Formula  Space group  Theory  E_form [eV atom⁻¹]
FeNi6Zn  Fm-3m  r2SCAN  -0.12